Relaxed structures from a DFT study of Be on Ga's site next to Cl on O's site in Ga2O3 (C2/m)

They can include metastable forms and reference structures, such as a clean host or a free molecule. Learned potentials proposed many of the starting structures, and made any amorphous part.

A periodic cell (BeClGa67O101, charge +2), relaxed in HSE06:
170
Lattice="-3.3664 -4.563 -11.2802 -1.3865 -12.168 5.6401 -10.8923 6.084 -5.6401" pbc="T T T"
Ga -13.566 1.507 -15.264
O -13.073 -4.568 -13.525
O -13.111 -1.5 -13.518
O -13.088 1.501 -13.495
Ga -10.146 -2.988 -13.013
Ga -10.211 0.074 -12.932
O -9.207 -1.457 -12.677
O -9.237 -4.538 -12.627
Ga -13.453 -6.079 -12.38
Ga -13.449 -3.011 -12.423
Ga -13.45 -0.002 -12.332
O -11.531 -2.976 -11.749
O -11.526 -6.073 -11.565
O -5.43 -4.555 -11.64
O -11.556 0.019 -11.639
O -13.562 -4.545 -11.027
O -13.576 -7.584 -10.903
O -7.487 -6.078 -10.9
O -7.483 -3.034 -10.923
O -13.595 -1.531 -10.924
Ga -11.653 -7.776 -10.471
Ga -11.62 -4.363 -10.468
Ga -11.725 -10.679 -10.215
Ga -5.587 -6.077 -10.222
Ga -5.583 -3.044 -10.237
Ga -11.716 -1.45 -10.231
Ga -11.708 1.545 -10.231
O -9.864 -7.564 -9.867
O -3.669 -6.082 -9.926
O -9.838 -4.565 -9.87
O -9.804 -1.517 -9.933
O -9.804 1.519 -9.911
Ga -8.83 -9.096 -9.614
Ga -8.811 -6.07 -9.593
Ga -8.814 -3.031 -9.62
Ga -8.819 0 -9.625
O -12.031 -12.176 -9.076
O -12.035 -9.072 -9.109
O -5.912 -7.601 -9.068
O -5.92 -4.554 -9.076
O -12.011 -3.027 -9.125
O -5.908 -1.521 -9.08
O -12.068 0.024 -9.063
O -12.047 3.046 -9.057
Cl -12.645 -5.784 -8.618
O -8.358 -0.018 -7.856
O -8.358 -12.12 -7.829
O -8.407 -9.074 -7.838
O -8.319 -6.074 -7.84
O -8.397 -3.065 -7.842
Ga -5.484 -10.635 -7.319
Ga -11.601 -8.972 -7.306
Ga -5.465 -7.596 -7.292
Ga -5.465 -4.562 -7.302
Ga -11.554 -3.135 -7.322
Ga -5.42 -1.52 -7.311
Ga -11.585 -0.031 -7.293
Ga -11.586 3.027 -7.282
O -4.477 -12.156 -7.023
O -10.64 -10.547 -7.033
O -4.475 -9.128 -6.991
O -10.69 -7.401 -6.985
O -4.469 -6.08 -7.007
O -4.459 -3.051 -7.003
O -10.619 -1.571 -7.016
O -10.603 1.5 -6.999
O -10.603 4.56 -7.005
O -10.651 -4.688 -6.901
Ga -8.694 -13.664 -6.698
Ga -8.73 -10.602 -6.677
Ga -8.75 -7.562 -6.682
Be -11.423 -6.051 -6.664
Ga -8.723 -4.579 -6.676
Ga -2.545 -3.099 -6.677
Ga -8.692 -1.533 -6.697
Ga -8.681 1.505 -6.705
O -6.817 -13.686 -6.022
O -6.801 -10.624 -6.002
O -12.939 -9.1 -5.996
O -6.8 -7.612 -5.991
O -6.802 -4.566 -6.005
O -6.776 -1.518 -6.023
O -6.771 1.513 -6.034
O -12.856 -6.084 -5.914
O -8.865 -12.146 -5.283
O -8.873 -9.108 -5.282
O -8.84 -6.093 -5.259
O -2.708 -4.562 -5.277
O -8.839 -3.035 -5.276
O -8.835 -0.006 -5.299
O -8.839 3.04 -5.289
O -2.708 -1.536 -5.227
Ga -6.998 -12.174 -4.608
Ga -6.982 -9.116 -4.606
Ga -6.936 -6.098 -4.614
Ga -6.949 -3.051 -4.618
Ga -6.943 -0.01 -4.627
Ga -6.941 3.042 -4.624
Ga -13.076 -7.602 -4.545
O -5.048 -15.226 -4.281
O -5.063 -12.214 -4.318
Ga -4.123 -10.682 -4.28
O -5.022 -6.104 -4.251
O -5.045 -3.051 -4.26
O -11.172 -1.525 -4.267
O -5.02 0.001 -4.309
O -11.183 1.521 -4.265
O -5.027 -9.143 -4.209
O -11.17 -7.598 -4.238
O -11.156 -4.568 -4.207
Ga -4.063 -13.727 -3.968
Ga -10.203 -9.133 -3.974
Ga -4.019 -7.614 -3.956
Ga -4.051 -4.569 -3.983
Ga -10.17 -3.04 -3.98
Ga -4.074 -1.531 -3.95
Ga -10.181 0.005 -4.017
Ga -10.201 3.05 -4.015
Ga -10.158 -6.094 -3.946
O -7.288 -4.577 -3.46
O -7.263 1.524 -3.483
O -7.283 -10.648 -3.447
O -7.28 -7.616 -3.431
O -7.274 -1.52 -3.44
O -3.152 -11.081 -2.592
O -3.631 -13.74 -2.177
O -9.731 -9.141 -2.207
O -3.58 -7.619 -2.17
O -9.721 -6.106 -2.182
O -3.611 -4.539 -2.201
O -9.718 -3.042 -2.192
O -3.634 -1.509 -2.181
O -3.624 1.539 -2.227
Ga -6.817 -10.66 -1.678
Ga -6.813 -7.629 -1.665
Ga -6.79 -4.593 -1.717
Ga -6.819 -1.511 -1.671
O -5.773 -12.159 -1.433
O -5.769 -9.157 -1.419
O -5.823 -6.108 -1.369
O -12.001 -4.557 -1.365
O -5.877 -3.046 -1.332
Ga -10.107 -4.594 -1.076
Ga -10.072 -7.632 -1.047
Ga -3.917 -6.038 -1.048
Ga -3.944 -3.025 -1.026
Ga -3.941 0.021 -1.041
Ga -3.923 -12.307 -0.91
Ga -3.959 -8.967 -0.852
O -2.064 -9.165 -0.408
O -8.159 -7.63 -0.37
O -2.047 -6.086 -0.355
O -8.172 -4.618 -0.442
O -2.052 -3.039 -0.355
O -4.095 -10.655 0.244
O -4.096 -7.559 0.426
O -10.224 -6.079 0.37
O -4.116 -4.54 0.374
Ga -2.16 -10.664 1.05
Ga -2.206 -4.54 1.048
Ga -2.174 -7.577 1.07
O -6.393 -9.114 1.323
O -6.448 -6.054 1.359
Ga -5.428 -10.645 1.629
Ga -5.477 -7.569 1.699
O -2.58 -12.15 2.232
O -2.543 -9.128 2.178
O -2.553 -6.065 2.197
Ga -2.096 -12.174 3.998
Ga -2.102 -9.124 3.967

A periodic cell (BeClGa67O101, charge +1, net moment 1 μB), relaxed in HSE06:
170
Lattice="-3.3664 -4.563 -11.2802 -1.3865 -12.168 5.6401 -10.8923 6.084 -5.6401" pbc="T T T"
Ga -13.567 1.521 -15.258
O -13.092 -4.566 -13.482
O -13.108 -1.507 -13.495
O -13.097 1.53 -13.486
Ga -10.174 -3.016 -12.98
Ga -10.198 0.032 -12.934
O -9.21 -1.493 -12.656
O -9.23 -4.553 -12.64
Ga -13.447 -3.025 -12.355
Ga -13.453 -6.083 -12.329
Ga -13.434 0.011 -12.329
O -11.536 -3.007 -11.692
O -11.535 -6.088 -11.612
O -5.423 -4.568 -11.635
O -11.547 0.02 -11.64
O -13.594 -7.63 -10.923
O -7.479 -6.088 -10.906
O -13.581 -4.554 -10.924
O -7.47 -3.04 -10.913
O -13.587 -1.517 -10.919
Ga -11.664 -7.735 -10.394
Ga -11.659 -4.43 -10.376
Ga -11.707 -10.693 -10.226
Ga -5.58 -6.084 -10.23
Ga -5.581 -3.042 -10.227
Ga -11.711 -1.479 -10.217
Ga -11.707 1.537 -10.233
O -9.823 -7.612 -9.875
O -3.66 -6.08 -9.923
O -9.81 -4.567 -9.902
O -9.796 -1.52 -9.924
O -9.788 1.521 -9.921
Ga -8.809 -9.135 -9.623
Ga -8.821 -6.09 -9.612
Ga -8.811 -3.04 -9.62
Ga -8.806 -0.006 -9.624
O -12.049 -12.183 -9.069
O -12.004 -9.131 -9.086
O -5.912 -7.606 -9.073
O -5.925 -4.566 -9.073
O -12.012 -3.035 -9.091
O -5.912 -1.517 -9.077
O -12.046 0.022 -9.066
O -11.997 3.068 -9.084
Cl -12.255 -6.114 -8.778
O -8.362 -12.149 -7.845
O -8.431 -9.087 -7.829
O -8.393 -6.108 -7.832
O -8.402 -3.074 -7.838
O -8.367 -0.016 -7.847
Ga -5.458 -13.691 -7.3
Ga -5.452 -10.65 -7.305
Ga -11.643 -9.078 -7.299
Ga -5.421 -7.601 -7.309
Ga -5.469 -4.566 -7.298
Ga -11.581 -3.141 -7.296
Ga -5.452 -1.516 -7.3
Ga -11.586 -0.037 -7.289
Ga -11.588 3.027 -7.294
O -4.464 -12.171 -7.01
O -10.625 -10.588 -7.007
O -4.456 -9.132 -7.018
O -4.454 -6.074 -7.012
O -4.485 -3.048 -7.002
O -10.621 -1.576 -7.013
O -10.608 1.501 -7.008
O -10.595 4.554 -7.034
O -10.663 -4.687 -6.89
Be -11.524 -5.992 -6.757
Ga -8.685 -13.679 -6.69
Ga -8.699 -10.638 -6.683
O -10.713 -7.468 -6.744
Ga -8.74 -4.582 -6.672
Ga -2.581 -3.044 -6.681
Ga -8.71 -1.538 -6.687
Ga -8.696 1.507 -6.694
Ga -8.617 -7.591 -6.641
O -6.803 -13.684 -6.005
O -6.798 -10.636 -6.013
O -12.961 -9.105 -6.006
O -6.761 -7.605 -6.004
O -6.812 -4.572 -6.009
O -6.81 -1.529 -6.012
O -6.807 1.52 -6.021
O -12.882 -6.062 -5.942
O -8.85 -12.152 -5.28
O -8.826 -9.114 -5.28
O -8.814 -6.096 -5.257
O -2.706 -4.548 -5.27
O -8.859 -3.051 -5.27
O -2.726 -1.507 -5.268
O -8.858 -0.007 -5.283
O -8.853 3.042 -5.287
Ga -6.954 -12.166 -4.598
Ga -6.929 -9.131 -4.587
Ga -13.142 -7.578 -4.611
Ga -6.925 -6.079 -4.592
Ga -6.965 -3.045 -4.613
Ga -6.969 -0.008 -4.611
Ga -6.954 3.03 -4.606
O -11.115 -7.602 -4.473
O -5.052 -15.214 -4.272
O -5.03 -12.166 -4.286
O -5.023 -9.121 -4.28
O -5.025 -6.08 -4.269
O -5.053 -3.042 -4.262
O -11.185 -1.516 -4.257
O -5.062 0.003 -4.263
O -11.183 1.523 -4.263
O -11.174 -4.564 -4.209
Ga -4.063 -13.697 -3.979
Ga -4.048 -10.643 -3.982
Ga -10.163 -9.152 -3.994
Ga -4.037 -7.601 -3.978
Ga -10.151 -6.06 -3.973
Ga -4.05 -4.553 -3.976
Ga -10.193 -3.031 -3.968
Ga -4.076 -1.515 -3.975
Ga -10.193 0.003 -3.979
Ga -10.198 3.047 -3.99
O -7.305 1.519 -3.455
O -7.286 -10.646 -3.438
O -7.279 -7.606 -3.438
O -7.296 -4.565 -3.445
O -7.304 -1.525 -3.44
O -3.651 -13.7 -2.19
O -3.636 -10.634 -2.196
O -9.759 -9.122 -2.22
O -3.585 -7.604 -2.204
O -9.751 -6.112 -2.203
O -3.602 -4.553 -2.199
O -9.728 -3.044 -2.191
O -3.615 -1.518 -2.199
O -3.61 1.523 -2.202
Ga -6.827 -10.649 -1.659
Ga -6.831 -7.609 -1.66
Ga -6.805 -4.573 -1.691
Ga -6.834 -1.515 -1.675
O -5.85 -12.169 -1.361
O -5.849 -9.124 -1.362
O -5.837 -6.091 -1.374
O -12.003 -4.569 -1.357
O -5.863 -3.039 -1.344
Ga -10.104 -4.58 -1.062
Ga -3.918 -12.158 -1.04
Ga -3.932 -9.121 -1.037
Ga -10.079 -7.621 -1.029
Ga -3.924 -6.086 -1.048
Ga -3.937 -3.038 -1.038
Ga -3.942 0.005 -1.042
O -2.043 -9.137 -0.36
O -8.183 -7.614 -0.365
O -2.043 -6.085 -0.358
O -8.174 -4.605 -0.408
O -2.045 -3.04 -0.364
O -4.095 -10.659 0.372
O -4.093 -7.609 0.363
O -10.23 -6.083 0.37
O -4.1 -4.559 0.37
Ga -2.204 -7.61 1.043
Ga -2.204 -4.565 1.047
Ga -2.203 -10.652 1.057
O -6.431 -9.13 1.371
O -6.427 -6.092 1.362
Ga -5.443 -10.652 1.657
Ga -5.437 -7.613 1.656
O -2.524 -12.18 2.228
O -2.546 -9.128 2.208
O -2.555 -6.083 2.205
Ga -2.093 -12.179 4.002

A periodic cell (BeClGa67O101), relaxed in HSE06:
170
Lattice="-3.3664 -4.563 -11.2802 -1.3865 -12.168 5.6401 -10.8923 6.084 -5.6401" pbc="T T T"
Ga -13.567 1.521 -15.256
O -13.102 -4.56 -13.491
O -13.116 -1.51 -13.492
O -13.107 1.522 -13.483
Ga -10.173 -3.006 -12.976
Ga -10.199 0.055 -12.927
O -9.213 -1.481 -12.654
O -9.228 -4.547 -12.641
Ga -13.469 -3.023 -12.355
Ga -13.454 -6.081 -12.339
Ga -13.449 0.008 -12.327
O -11.54 -3.003 -11.695
O -11.54 -6.078 -11.628
O -5.421 -4.564 -11.638
O -11.551 0.017 -11.639
O -13.598 -7.631 -10.939
O -7.478 -6.082 -10.909
O -13.601 -4.532 -10.947
O -7.469 -3.036 -10.913
O -13.598 -1.516 -10.919
Ga -11.663 -7.731 -10.374
Ga -11.664 -4.43 -10.384
Ga -11.712 -10.684 -10.211
Ga -5.583 -6.082 -10.231
Ga -5.576 -3.039 -10.232
Ga -11.713 -1.477 -10.222
Ga -11.705 1.543 -10.237
O -9.808 -7.605 -9.906
O -3.666 -6.081 -9.909
O -9.81 -4.564 -9.909
O -9.796 -1.517 -9.923
O -9.794 1.52 -9.905
Ga -8.809 -9.132 -9.617
Ga -8.817 -6.084 -9.6
Ga -8.812 -3.038 -9.62
Ga -8.806 0 -9.621
O -12.045 -12.183 -9.063
O -12.01 -9.132 -9.088
O -5.916 -7.607 -9.081
O -5.914 -4.558 -9.076
O -12.012 -3.031 -9.096
O -5.9 -1.515 -9.076
O -12.05 0.019 -9.068
O -12.047 3.05 -9.075
Cl -12.305 -6.08 -8.831
O -8.358 -12.148 -7.843
O -8.39 -9.098 -7.837
O -8.322 -6.084 -7.843
O -8.393 -3.07 -7.841
O -8.364 -0.02 -7.844
Ga -5.463 -10.65 -7.308
Ga -11.572 -9 -7.295
Ga -5.475 -7.599 -7.302
Ga -5.467 -4.563 -7.298
Ga -11.572 -3.162 -7.303
Ga -5.434 -1.517 -7.299
Ga -11.583 -0.044 -7.294
Ga -11.589 3.022 -7.3
O -4.469 -12.17 -7.019
O -10.618 -10.577 -7.013
O -4.481 -9.122 -7.025
O -4.474 -6.084 -7.011
O -4.47 -3.05 -7.002
O -10.62 -1.585 -7.018
O -10.607 1.495 -7.006
O -10.606 4.549 -6.991
O -10.646 -7.458 -6.915
O -10.647 -4.704 -6.916
Be -11.442 -6.081 -6.791
Ga -8.688 -13.673 -6.688
Ga -8.706 -10.626 -6.681
Ga -8.736 -7.579 -6.674
Ga -8.735 -4.588 -6.677
Ga -2.551 -3.043 -6.677
Ga -8.705 -1.541 -6.687
Ga -8.689 1.505 -6.687
O -6.8 -13.685 -6.008
O -6.803 -10.641 -6.01
O -12.933 -9.109 -6.006
O -6.81 -7.604 -6.001
O -12.84 -6.083 -5.954
O -6.809 -4.561 -6.005
O -6.799 -1.527 -6.015
O -6.792 1.51 -6.012
O -8.85 -12.158 -5.277
O -8.853 -9.123 -5.267
O -2.709 -4.557 -5.275
O -8.853 -3.043 -5.274
O -2.699 -1.51 -5.275
O -8.852 -0.008 -5.282
O -8.849 3.037 -5.272
O -8.839 -6.084 -5.248
Ga -6.953 -12.162 -4.599
Ga -6.961 -9.119 -4.598
Ga -13.081 -7.585 -4.596
Ga -6.954 -6.086 -4.602
Ga -6.955 -3.045 -4.615
Ga -6.952 -0.007 -4.613
Ga -6.95 3.033 -4.601
O -5.046 -15.211 -4.276
O -5.027 -12.166 -4.292
O -5.042 -9.118 -4.283
O -5.04 -6.078 -4.271
O -5.04 -3.035 -4.266
O -11.181 -1.52 -4.265
O -5.042 0 -4.263
O -11.185 1.521 -4.268
O -11.175 -7.607 -4.21
O -11.172 -4.565 -4.206
Ga -4.056 -13.695 -3.985
Ga -4.055 -10.636 -3.988
Ga -10.19 -9.131 -3.967
Ga -4.055 -7.599 -3.982
Ga -10.18 -6.088 -3.952
Ga -4.054 -4.556 -3.98
Ga -10.188 -3.038 -3.975
Ga -4.044 -1.516 -3.982
Ga -10.194 0.002 -3.987
Ga -10.203 3.047 -3.988
O -7.293 1.518 -3.453
O -7.28 -10.646 -3.437
O -7.291 -7.604 -3.43
O -7.29 -4.56 -3.447
O -7.295 -1.521 -3.445
O -3.642 -13.704 -2.198
O -3.641 -10.632 -2.201
O -9.733 -9.14 -2.192
O -3.594 -7.605 -2.209
O -9.727 -6.098 -2.18
O -3.611 -4.558 -2.201
O -9.727 -3.039 -2.198
O -3.615 -1.516 -2.198
O -3.614 1.529 -2.2
Ga -6.818 -10.654 -1.659
Ga -6.839 -7.61 -1.656
Ga -6.809 -4.572 -1.691
Ga -6.831 -1.511 -1.677
O -5.833 -12.17 -1.362
O -5.85 -9.123 -1.359
O -5.842 -6.092 -1.373
O -12.001 -4.572 -1.363
O -5.86 -3.037 -1.358
Ga -10.097 -4.577 -1.06
Ga -3.885 -12.168 -1.038
Ga -3.93 -9.124 -1.041
Ga -10.079 -7.621 -1.033
Ga -3.928 -6.088 -1.049
Ga -3.937 -3.038 -1.041
Ga -3.94 0.006 -1.042
O -2.037 -9.142 -0.37
O -8.181 -7.616 -0.352
O -2.043 -6.09 -0.364
O -8.17 -4.593 -0.404
O -2.048 -3.045 -0.365
O -4.083 -10.662 0.363
O -4.092 -7.612 0.361
O -10.231 -6.086 0.378
O -4.102 -4.564 0.366
Ga -2.186 -10.669 1.042
Ga -2.199 -7.618 1.036
Ga -2.207 -4.566 1.043
O -6.421 -9.133 1.373
O -6.425 -6.091 1.361
Ga -5.427 -10.653 1.655
Ga -5.435 -7.61 1.659
O -2.561 -12.171 2.228
O -2.543 -9.134 2.197
O -2.55 -6.089 2.197
Ga -2.092 -12.184 3.991
Ga -2.091 -9.133 3.971

A periodic cell (BeClGa67O101, charge +2), relaxed in DD-r2SCAN (26.5% exact exchange):
170
Lattice="-3.3153 -4.5262 -11.2031 -1.3831 -12.0698 5.6015 -10.7797 6.0349 -5.6015" pbc="T T T"
Ga -13.408 1.488 -15.154
O -12.918 -4.536 -13.425
O -12.956 -1.492 -13.422
O -12.934 1.484 -13.399
Ga -10.033 -2.968 -12.917
Ga -10.097 0.068 -12.839
O -9.097 -1.45 -12.587
O -9.127 -4.507 -12.537
Ga -13.302 -6.036 -12.288
Ga -13.298 -2.99 -12.33
Ga -13.3 -0.007 -12.243
O -11.4 -2.954 -11.657
O -5.357 -4.524 -11.554
O -11.425 0.013 -11.552
O -11.398 -6.029 -11.477
O -13.418 -4.511 -10.944
O -13.433 -7.529 -10.827
O -7.4 -6.034 -10.825
O -7.396 -3.014 -10.848
O -13.451 -1.524 -10.849
Ga -11.526 -7.716 -10.389
Ga -11.496 -4.334 -10.386
Ga -5.516 -3.026 -10.165
Ga -11.588 -1.445 -10.158
Ga -11.582 1.526 -10.157
Ga -11.597 -10.597 -10.142
Ga -5.519 -6.034 -10.15
O -3.62 -6.04 -9.852
O -9.696 -1.51 -9.856
O -9.754 -7.506 -9.789
O -9.728 -4.532 -9.793
O -9.696 1.503 -9.835
Ga -8.714 -0.004 -9.554
Ga -8.723 -9.027 -9.542
Ga -8.704 -6.025 -9.52
Ga -8.707 -3.011 -9.548
O -11.89 -3.005 -9.054
O -11.909 -12.083 -9.009
O -11.914 -9.004 -9.04
O -5.849 -7.545 -9.001
O -5.858 -4.523 -9.01
O -5.845 -1.515 -9.013
O -11.946 0.019 -8.996
O -11.927 3.016 -8.99
Cl -12.505 -5.746 -8.558
O -8.255 -12.028 -7.773
O -8.301 -9.008 -7.779
O -8.216 -6.03 -7.779
O -8.293 -3.044 -7.783
O -8.256 -0.022 -7.797
Ga -5.425 -10.555 -7.266
Ga -11.482 -8.907 -7.252
Ga -11.433 -3.111 -7.267
Ga -5.361 -1.512 -7.257
Ga -5.406 -7.541 -7.239
Ga -5.406 -4.53 -7.248
Ga -11.466 -0.034 -7.239
Ga -11.469 2.999 -7.228
O -4.42 -12.062 -6.972
O -10.524 -10.468 -6.983
O -4.413 -6.037 -6.958
O -4.403 -3.032 -6.954
O -10.501 -1.56 -6.964
O -10.489 4.519 -6.956
O -4.419 -9.061 -6.941
O -10.568 -7.353 -6.932
O -10.488 1.484 -6.949
O -10.531 -4.649 -6.849
Ga -8.585 1.489 -6.653
Ga -8.599 -13.559 -6.647
Ga -8.632 -10.523 -6.626
Ga -8.648 -7.508 -6.63
Be -11.296 -6.008 -6.611
Ga -8.622 -4.545 -6.623
Ga -2.508 -3.078 -6.626
Ga -8.594 -1.524 -6.645
O -6.739 -13.581 -5.973
O -6.723 -10.544 -5.952
O -6.724 -4.533 -5.955
O -6.698 -1.509 -5.973
O -6.694 1.496 -5.983
O -12.803 -9.033 -5.947
O -6.723 -7.556 -5.942
O -12.726 -6.041 -5.871
O -8.744 -0.011 -5.259
O -8.749 3.01 -5.251
O -8.775 -12.053 -5.246
O -8.782 -9.04 -5.244
O -8.748 -6.049 -5.22
O -2.676 -4.531 -5.24
O -8.748 -3.014 -5.237
O -2.676 -1.53 -5.193
Ga -6.926 -12.082 -4.572
Ga -6.911 -9.047 -4.568
Ga -6.865 -6.053 -4.575
Ga -6.877 -3.03 -4.58
Ga -6.87 -0.014 -4.589
Ga -6.868 3.012 -4.586
Ga -12.947 -7.547 -4.51
O -5.01 -12.122 -4.281
O -4.965 -0.003 -4.272
O -4.997 -15.112 -4.247
Ga -4.081 -10.598 -4.245
O -4.977 -9.07 -4.175
O -11.059 -7.54 -4.2
O -4.97 -6.059 -4.215
O -11.046 -4.537 -4.171
O -4.992 -3.031 -4.223
O -11.061 -1.519 -4.229
O -11.073 1.501 -4.229
Ga -4.001 -4.536 -3.951
Ga -10.073 -0.001 -3.983
Ga -10.093 3.019 -3.983
Ga -4.016 -13.625 -3.938
Ga -10.095 -9.064 -3.941
Ga -3.97 -7.555 -3.926
Ga -10.048 -6.049 -3.912
Ga -10.061 -3.022 -3.946
Ga -4.023 -1.523 -3.919
O -7.196 1.507 -3.452
O -7.216 -10.567 -3.419
O -7.215 -7.558 -3.401
O -7.223 -4.544 -3.429
O -7.207 -1.512 -3.41
O -3.117 -10.995 -2.566
O -3.588 -13.636 -2.161
O -9.627 -9.072 -2.187
O -3.535 -7.563 -2.153
O -9.616 -6.061 -2.161
O -3.567 -4.509 -2.181
O -9.614 -3.023 -2.171
O -3.589 -1.503 -2.162
O -3.579 1.52 -2.208
Ga -6.756 -10.58 -1.663
Ga -6.729 -4.562 -1.698
Ga -6.76 -1.504 -1.652
Ga -6.752 -7.574 -1.649
O -5.714 -12.065 -1.422
O -5.711 -9.09 -1.409
O -5.764 -6.066 -1.357
O -11.883 -4.525 -1.355
O -5.819 -3.027 -1.319
Ga -10.007 -4.562 -1.062
Ga -9.973 -7.575 -1.033
Ga -3.877 -5.996 -1.035
Ga -3.905 -3.006 -1.014
Ga -3.902 0.015 -1.03
Ga -3.88 -12.211 -0.904
Ga -3.918 -8.904 -0.849
O -2.039 -9.096 -0.398
O -8.079 -7.573 -0.358
O -8.092 -4.587 -0.428
O -2.023 -6.042 -0.346
O -2.03 -3.019 -0.346
O -4.056 -10.574 0.244
O -4.06 -7.504 0.42
O -10.132 -6.035 0.369
O -4.08 -4.509 0.372
Ga -2.144 -10.583 1.046
Ga -2.189 -4.51 1.044
Ga -2.157 -7.522 1.064
O -6.335 -9.046 1.32
O -6.39 -6.008 1.358
Ga -5.371 -10.564 1.621
Ga -5.421 -7.512 1.69
O -2.568 -12.057 2.22
O -2.532 -9.06 2.167
O -2.541 -6.022 2.186
Ga -2.094 -9.055 3.943
Ga -2.088 -12.081 3.973

A periodic cell (BeClGa67O101, charge +1, net moment 1 μB), relaxed in DD-r2SCAN (26.5% exact exchange):
170
Lattice="-3.3153 -4.5262 -11.2031 -1.3831 -12.0698 5.6015 -10.7797 6.0349 -5.6015" pbc="T T T"
Ga -13.404 1.507 -15.15
O -12.934 -4.531 -13.388
O -12.952 -1.495 -13.401
O -12.935 1.521 -13.391
Ga -10.059 -2.995 -12.89
Ga -10.084 0.022 -12.845
O -9.117 -4.519 -12.553
O -9.096 -1.486 -12.569
Ga -13.294 -3.001 -12.268
Ga -13.303 -6.035 -12.243
Ga -13.28 0.012 -12.243
O -11.402 -2.981 -11.607
O -11.413 0.018 -11.554
O -11.403 -6.04 -11.529
O -5.349 -4.531 -11.548
O -13.448 -7.569 -10.851
O -13.435 -4.516 -10.85
O -7.391 -6.04 -10.832
O -7.382 -3.015 -10.84
O -13.442 -1.505 -10.847
Ga -11.535 -7.674 -10.329
Ga -11.53 -4.393 -10.303
Ga -11.58 -10.613 -10.164
Ga -5.51 -6.036 -10.158
Ga -5.512 -3.02 -10.155
Ga -11.58 1.524 -10.156
Ga -11.583 -1.466 -10.147
O -9.687 -1.505 -9.85
O -9.715 -7.552 -9.798
O -3.61 -6.032 -9.845
O -9.699 -4.529 -9.83
O -9.681 1.511 -9.848
Ga -8.703 -9.063 -9.555
Ga -8.705 -3.013 -9.55
Ga -8.701 -0.001 -9.554
Ga -8.715 -6.04 -9.545
O -11.926 -12.088 -9.005
O -11.89 -9.063 -9.036
O -5.848 -7.545 -9.006
O -5.863 -4.531 -9.007
O -11.89 -3.008 -9.027
O -5.847 -1.506 -9.011
O -11.925 0.021 -9
O -11.888 3.038 -9.015
Cl -12.129 -6.064 -8.721
O -8.263 -12.051 -7.788
O -8.326 -9.016 -7.775
O -8.296 -6.06 -7.776
O -8.298 -3.049 -7.781
O -8.264 -0.016 -7.791
Ga -5.393 -10.564 -7.252
Ga -11.55 -9.034 -7.265
Ga -5.351 -7.54 -7.257
Ga -5.398 -13.58 -7.247
Ga -5.409 -4.53 -7.246
Ga -11.466 -3.104 -7.246
Ga -5.391 -1.504 -7.248
Ga -11.468 -0.033 -7.237
Ga -11.472 3.002 -7.241
O -4.407 -12.072 -6.961
O -10.512 -10.508 -6.964
O -4.396 -9.061 -6.97
O -4.393 -6.022 -6.965
O -4.428 -3.025 -6.952
O -10.505 -1.558 -6.965
O -10.492 1.49 -6.959
O -10.484 4.517 -6.98
O -10.602 -7.407 -6.767
O -10.546 -4.636 -6.845
Be -11.419 -5.916 -6.719
Ga -8.587 -13.569 -6.641
Ga -8.605 -10.552 -6.632
Ga -8.497 -7.533 -6.594
Ga -8.641 -4.544 -6.621
Ga -2.544 -3.017 -6.626
Ga -8.612 -1.525 -6.638
Ga -8.597 1.496 -6.647
O -6.725 -13.573 -5.956
O -6.722 -10.548 -5.964
O -12.821 -9.033 -5.959
O -6.673 -7.544 -5.956
O -6.736 -4.539 -5.962
O -6.731 -1.519 -5.965
O -6.726 1.505 -5.972
O -12.75 -6.01 -5.899
O -8.76 3.015 -5.251
O -8.76 -12.052 -5.245
O -8.743 -9.033 -5.248
O -8.731 -6.056 -5.227
O -2.672 -4.513 -5.236
O -8.767 -3.028 -5.235
O -2.683 -1.497 -5.232
O -8.766 -0.009 -5.248
Ga -6.881 -12.069 -4.564
Ga -6.859 -9.059 -4.551
Ga -12.988 -7.517 -4.563
Ga -6.856 -6.031 -4.557
Ga -6.89 -3.02 -4.579
Ga -6.893 -0.009 -4.578
Ga -6.881 3.002 -4.573
O -11.018 -7.541 -4.414
O -4.976 -12.069 -4.252
O -4.999 -15.094 -4.237
O -4.971 -9.047 -4.246
O -4.972 -6.031 -4.234
O -11.065 -4.53 -4.176
O -4.997 -3.017 -4.228
O -11.073 -1.506 -4.222
O -5.005 0.001 -4.228
O -11.071 1.509 -4.227
Ga -4.014 -13.589 -3.951
Ga -3.999 -10.556 -3.953
Ga -10.071 -9.063 -3.962
Ga -10.087 3.021 -3.961
Ga -3.987 -7.54 -3.948
Ga -10.059 -6.027 -3.942
Ga -3.998 -4.517 -3.946
Ga -10.085 -3.011 -3.939
Ga -4.017 -1.504 -3.946
Ga -10.083 0.001 -3.949
O -7.217 -10.562 -3.41
O -7.212 -7.545 -3.413
O -7.228 -4.529 -3.421
O -7.235 -1.515 -3.415
O -7.236 1.504 -3.428
O -3.605 -13.593 -2.174
O -3.592 -10.548 -2.179
O -9.651 -9.052 -2.202
O -3.538 -7.544 -2.187
O -9.644 -6.062 -2.186
O -3.556 -4.518 -2.181
O -9.624 -3.02 -2.175
O -3.569 -1.507 -2.181
O -3.563 1.51 -2.184
Ga -6.741 -4.539 -1.68
Ga -6.771 -1.505 -1.663
Ga -6.761 -10.565 -1.645
Ga -6.769 -7.549 -1.648
O -5.789 -9.051 -1.353
O -5.776 -6.045 -1.366
O -5.787 -12.073 -1.35
O -11.885 -4.531 -1.348
O -5.804 -3.017 -1.333
Ga -10.003 -4.547 -1.056
Ga -3.874 -12.063 -1.027
Ga -3.892 -9.048 -1.027
Ga -9.982 -7.561 -1.024
Ga -3.882 -6.039 -1.038
Ga -3.895 -3.015 -1.028
Ga -3.9 0.003 -1.032
O -2.02 -9.06 -0.351
O -8.102 -7.555 -0.358
O -8.092 -4.572 -0.404
O -2.023 -3.016 -0.352
O -2.02 -6.035 -0.348
O -4.059 -10.571 0.369
O -4.058 -7.546 0.359
O -10.137 -6.038 0.364
O -4.064 -4.523 0.366
Ga -2.185 -7.548 1.038
Ga -2.185 -4.529 1.042
Ga -2.187 -10.564 1.057
O -6.374 -9.058 1.368
O -6.371 -6.044 1.358
Ga -5.388 -10.567 1.65
Ga -5.383 -7.552 1.648
O -2.521 -12.077 2.218
O -2.535 -9.051 2.197
O -2.542 -6.033 2.194
Ga -2.085 -12.08 3.977
